{"compound": "Al on Hf's site near the interface of amorphous HfO2 on amorphous Al2O3", "system": "1.6 Å into the amorphous HfO2 from interface 2, at a site bonded to 7 O", "method": "HISS", "remark": "one site in one model; shallow levels aren't counted; includes a wider rearrangement of the stack", "stable charge across the gap of amorphous HfO2 [e]": -1}